Simulation summary

Compound  Space group  Theory  Remark  Result
Mn2GaCr3O8  R-3m, No. 166  r2SCAN+U  -  mean spins with what they induce (Mn) 5 μB; mean spins with what they induce (Cr) 3 μB
Na3Ag3MnCl8  R-3m, No. 166  r2SCAN+U  -  mean spins with what they induce (Mn) 5 μB
Cd3MnSe4  P-43m, No. 215  r2SCAN+rVV10  -  mean spins with what they induce (Mn) 5 μB
C5H6CoO4  P2/c, No. 13  r2SCAN+rVV10  -  mean spins with what they induce (Co) 3 μB
YMnTeO6  C2/c, No. 15  r2SCAN+U  -  mean spins with what they induce (Mn) 4 μB
NaMoTeO6  P-31c, No. 163  DFT (r2SCAN)  -  mean spins with what they induce (Mo) 0.81 μB
Na2TlCrBr6  R3, No. 146  r2SCAN+U+rVV10  -  mean spins with what they induce (Cr) 3 μB
NaMnPdO4  Imma, No. 74  DFT (r2SCAN)  -  mean spins with what they induce (Mn) 3.95 μB
KWF6  P-1, No. 2  r2SCAN+U  -  mean spins with what they induce (W) 1 μB
RbNaTcBr6  P-31c, No. 163  r2SCAN+rVV10  -  mean spins with what they induce (Tc) 3 μB
Cs2KMnCl6  I4/mmm  r2SCAN+U+rVV10  -  mean spins with what they induce (Mn) 4 μB
RhPt3  P4/mmm, No. 123  DFT (r2SCAN)  -  mean spins with what they induce (Rh) 1.13 μB
Mg2GaCrN4  Pmn21  DFT (r2SCAN)  -  mean spins with what they induce (Cr) 1 μB
Cs2VBr2Cl4  I4/mmm, No. 139  r2SCAN+U+rVV10  -  mean spins with what they induce (V) 1 μB
C5H14N2O7Se2V  P2_1, No. 4  r2SCAN+rVV10  -  mean spins with what they induce (V) 1 μB
NaNiGaF6  P4_2nm, No. 102  r2SCAN+U  -  mean spins with what they induce (Ni) 2 μB
YMn4Al8  I4/mmm, No. 139  DFT (r2SCAN)  With all its spins parallel, the crystal lies 20 meV per spin above this order in r2SCAN, which is far less than in the model. So its spins don't follow the model, and none of these values can be relied on  mean spins with what they induce (Mn) 2.53 μB
Na5EuNbP4  Cc, No. 9  r2SCAN+U  -  mean spins with what they induce (Eu) 6.98 μB
(NH4)2NaVF6  C2/m, No. 12  r2SCAN+U  -  mean spins with what they induce (V) 2 μB
TlMnScF6  P312, No. 149  r2SCAN+U  -  mean spins with what they induce (Mn) 5 μB
europium monosilicide  Cmcm, No. 63  r2SCAN+U  -  mean spins with what they induce (Eu) 7.17 μB
Cr2NiIr  P4/mmm, No. 123  DFT (r2SCAN)  -  mean spins with what they induce (Cr) 2.3 μB
KTiVF6  C2/c, No. 15  r2SCAN+U  -  mean spins with what they induce (Ti) 1 μB; mean spins with what they induce (V) 3 μB
Mn(VO)2(PO4)2·4H2O  I4/m, No. 87  r2SCAN+U  -  mean spins with what they induce (Mn) 5 μB; mean spins with what they induce (V) 1 μB